Task: estimate the DFT (r2SCAN) result for intermetallic NdAuIn (space group P-62m, No. 189).
Answer: density 10.38 g/cm³, energy above competing phases -64 meV/atom and states at Fermi level 0.44 per eV per atom